DFT results

Q: What does PBEsol give for BiBr2I [P63/mmc]?
A: The E_form is -0.34 eV/atom.

Task: estimate the SevenNet-l3i5 (machine-learned potential) result for Ni3PtCu3 [R3m].
Answer: C44 47.85 GPa, νH 0.351, polycrystalline longitudinal elastic wave velocity vl 4.777 km s⁻¹, shear sound speed (polycrystalline) 2.291 km s⁻¹ and θD from elastic constants 333.4 K

Task: estimate the r²SCAN result for Sn2BAs [Cmcm].
Answer: volume per atom 20.6 Å³ per atom

Q: What does MACE-MPA-0 (machine-learned potential) give for AsAl3N3Sb [Cm]?
A: The arithmetic mean of the Voigt and Reuss shear moduli is 19.40 GPa, the Young's modulus (Voigt–Reuss–Hill average) is 50.33 GPa, the νH is 0.297, the polycrystalline longitudinal elastic wave velocity vl is 4.423 km s⁻¹, the shear sound speed (polycrystalline) is 2.378 km s⁻¹ and the θD from elastic constants is 294.5 K.

Q: What does LDA give for LiNbSe3 [R-3] (remark: doubtful: it includes the strain energy of another functional's geometry)?
A: The E_form is -0.81 eV/atom.

Task: estimate the r²SCAN result for fcc Fe [Fm-3m] (-1.5% uniaxial strain along [110], other dimensions held).
Answer: average nearest-neighbor distance 2.540 Å and maximum distance from Fe to its first-shell neighbors 2.579 Å

Task: estimate the PET-OMat-S (machine-learned potential) result for NbGa12 [Im-3].
Answer: lowest optical-branch frequency at the BZ center (negative for an imaginary mode) 51.85 cm⁻¹

Q: What does HSE06 give for SnGe3Se3Te [Amm2]?
A: The E_form is -0.19 eV/atom.